1. m-HfO2, complex formed by interstitial H and substitutional F on the O site (H(i)–F(O)), on the O site with 4 Hf neighbours at a mean 2.20 Å, net spin 1 μB at charge -1 and 0 μB at charge -2, in a metastable form at charge -1: HISS (remark: it has rearranged away from the named sites; one charge is never the lowest (negative U)) configuration coordinate displacement ΔQ for the -1/-2 transition 2.98 amu^½ Å, peak atomic displacement for the -1/-2 charge-state pair 0.22 angstrom